Simulation summary

DFT (PBE) gives the point defect P_C (site 1 of 6) in TaSi5C6 (#156) (dopant: P, 4.17%) (remark: doubtful: the average over energy may be far from the value at the Fermi level itself, and can even change the other way) a density of states within about 0.4 eV of the Fermi level of 0.171 states/eV per atom.

r2SCAN meta-GGA gives the point defect Mn_Si in β-tin Si (site fraction 1/32) a density of states within about 0.4 eV of the Fermi level of 0.339 states/eV per atom, a spin polarisation near the Fermi level of -6.01 %, a net spin moment of the cell of 2.851 μB and a largest spin moment on one atom of 3.059 μB.